{"formula": "Ag3F5", "sg": "C2/m", "xc": "r2SCAN", "volume per atom [Å³ per atom]": 14.9}
{"formula": "Cu5FeO8", "sg": "F-43m", "xc": "r²SCAN+U+rVV10", "bulk elastic modulus [GPa]": 192}
{"formula": "Heusler Rh2MnPb", "case": "(111) face", "xc": "r2SCAN", "surface energy σ [J/m2]": 1.51}
{"formula": "ScV3O9", "sg": "C2/c", "xc": "r²SCAN+U", "bulk elastic modulus [GPa]": 34}